We ran r2SCAN+D3(BJ)-ATM on BiSc6O12 [R-3] and found that its density of states N(E) averaged over approximately EF ± 0.4 eV is 0.572 states/eV per atom.

When AlV2C MAX phase is calculated with optB86b-vdW, the density of states N(E) averaged over approximately EF ± 0.4 eV is 0.555 states/eV per atom.

We ran r2SCAN meta-GGA on neutral N in an interstitial position in La3Sb [Pm-3m] (supercell size: 32 atoms) and found that its density of states N(E) averaged over approximately EF ± 0.4 eV is 1.119 states/eV per atom.

We ran r2SCAN-L on a neutral Ge-on-Rh antisite (14-fold site) in Mg2Rh3Ge2 [R-3m] (28-atom cell) and found that its density of states N(E) averaged over approximately EF ± 0.4 eV is 0.337 states/eV per atom.

We ran PET-OMat-S (machine-learned potential) on Al3Cu2Ru [P4/mmm] and found that its E_form is -0.42 eV per atom.

When Ca2Cu2Sn [C2/c] is calculated with r2SCAN meta-GGA, the E_form is -0.39 eV per atom.

We ran DFT (PBEsol) on Ta4SrBa4O15 [P-3m1] and found that its calculated VBM–CBM gap is 2.98 eV.

We ran DFT (PBEsol) on V substituting for Cr (4-fold site) in MgCr5Se8 [I-4m2] (1 in 10) and found that its net magnetic moment of the simulation cell (spin only) is 31 Bohr magnetons and its largest atomic spin magnetic moment is 3.555 Bohr magnetons.

When Cu substituting for Ni in NiZr2Ge2 [C2/m] (1 out of 6) is calculated with optB86b-vdW, the density of states N(E) averaged over approximately EF ± 0.4 eV is 0.530 states/eV per atom.

We ran GAM on P substituting for N (site 5 of 6) in Mo7TaN8 [Cm] (1 out of 16) (remark: doubtful: it includes the strain energy of another functional's geometry) and found that its substitutional energy is 0.80 eV.

When a Bi2ZrHf3P2(11-20) slab [P3m1] (slab thickness = 3.8 Å) is calculated with r2SCAN meta-GGA (remark: doubtful), the density of states N(E) averaged over approximately EF ± 0.2 eV is 0.511 states/eV per atom.

We ran EV93 on a NiRu3(11-20) slab [P-6m2] (slab thickness = 6.7 Å) and found that its work function Φ is 3.86 eV.